Calculated properties

Crystal	Symmetry	System	Method	Remark	Result
ordered W$_{0.5}$Mo$_{0.5}$O$_{3}$	-	nanosheet	PBE	doubtful	CBM depth below vacuum 6.97 eV
ScYN2	P4/mmm	-	LDA	-	calculated band gap E$_{g}$ 0.00 eV
ordered Ga$_{0.5}$Al$_{0.5}$Sb	Cm, monoclinic	+0.8% (001) biaxial strain	LDA	-	longest Sb–neighbour distance in the first coordination sphere 2.672 Å; strain along the (001) plane normal -0.645 %
Pt3S3Te2Se	-	sheet, +2% biaxial strain in its plane	PBE	doubtful	E$_{vac}$ − E$_{VBM}$ 4.99 eV
PdCo$_{3}$GeSi$_{3}$	R3, rhombohedral	-	PBE	-	electronic DOS in a window of about ±0.2 eV centered on the Fermi energy 0.443 states/eV per atom
CaZn$_{2}$Pb$_{2}$	P4/nmm, tetragonal	-	PET-OMAD-S (machine-learned potential)	-	ΔE$_{f}$ -0.15 eV per atom
ordered Si$_{0.5}$Sn$_{0.5}$	P$\bar{6}$m2, hexagonal	-	r2SCAN	-	c$_{33}$ 149.0 GPa; c$_{44}$ 31.67 GPa; Poisson's ratio from the Hill-averaged bulk and shear moduli 0.230; estimated Vickers hardness (empirical correlation) 6.302 GPa; speed of sound (longitudinal, polycrystalline) 5.146 km/s; polycrystalline shear wave velocity 3.047 km/s
MgGe2O3	P4mm	on the lattice of MgSn2O3	HSE06@PBE	-	calculated smallest direct gap 2.617 eV
Cd$_{5}$S$_{2}$Se$_{2}$Te	I$\bar{4}$m2, tetragonal	-4.5% axial strain in the [001] direction	PBEsol+D3	without LO-TO splitting	highest-frequency Γ mode without LO–TO splitting 307 1/cm
GaSe (gallium(II) selenide)	-	nanosheet, biaxially strained in plane by +0.75%	PBEsol	-	softest optical mode frequency at q = 0 (negative if unstable) 50.29 1/cm
TiNb$_{2}$MoN$_{4}$	P2/m, monoclinic	-	PBEsol	-	cell length a 4.962 Å; lattice parameter b 2.883 Å; lattice parameter c 5.670 Å; volumetric mass density 7.895 g cm⁻³; average distance from each atom to its closest neighbor 2.169 Å; lattice angle β of the conventional cell 90.06 deg
Mo$_{2}$Cu	P$\bar{3}$m1, trigonal	-	LDA	doubtful: it includes the strain energy of another functional's geometry	ΔE$_{f}$ 0.40 eV per atom
Ru4Ge3Si	R3	-	PBE	-	ΔE$_{f}$ -0.34 eV per atom
SmO	Fm$\bar{3}$m, cubic	P = 12 GPa	PW91	-	total magnetic moment per atom 2.90 μ_B/atom
BiSbSTe$_{2}$	-	nanosheet	PBEsol	-	calculated band gap E$_{g}$ 0.75 eV
NbSe$_{2}$ (niobium diselenide)	-	nanosheet	PBE	-	softest optical mode frequency at q = 0 (negative if unstable) 140.3 1/cm
ordered Sc$_{0.75}$In$_{0.25}$N	C2/m, monoclinic	-	PBE	-	min. Sc–1NN distance 2.221 Å; longest Sc–neighbour distance in the first coordination sphere 2.296 Å
AgMg$_{3}$	P6$_{3}$/mmc, hexagonal	in the unit cell of AgPb$_{3}$	PBEsol	-	average distance from each atom to its closest neighbor 3.251 Å; mean distance between the magnesium site and the 12 closest atoms 3.358 Å
InGa$_{2}$AlP$_{4}$	Pm, monoclinic	-	HSE06@PBE	-	calculated smallest direct gap 1.974 eV
BiGe$_{2}$SbS$_{5}$	-	nanosheet, in the unit cell of InGe$_{2}$SbS$_{5}$	HSE06@PBE	-	calculated band gap E$_{g}$ 1.07 eV
ZnTlGaO$_{4}$	R3m, rhombohedral	-	PBEsol	-	cell length a 3.385 Å; lattice parameter c 25.98 Å; volumetric mass density 7.800 g cm⁻³; average distance from each atom to its closest neighbor 1.999 Å; min. Tl–1NN distance 2.259 Å; longest Tl–neighbour distance in the first coordination sphere 2.276 Å
Ga5ScN6	R3	-	r2SCAN	-	orientationally averaged effective hole mass (harmonic average) 0.574 mₑ
Ba$_{2}$CuS$_{3}$	P$\bar{6}$, hexagonal	in the unit cell of Ba$_{2}$CuSe$_{3}$	PBE	-	electronic DOS in a window of about ±0.2 eV centered on the Fermi energy 0.720 states/eV per atom; spin polarization ratio near the Fermi energy -54.71 %; maximum local spin moment 0.347 μB
Hf3TiN4	P21/m	+2.4% biaxial strain in the (100) plane	PET-OMat-S (machine-learned potential)	-	V/N 11.6 Å³ per atom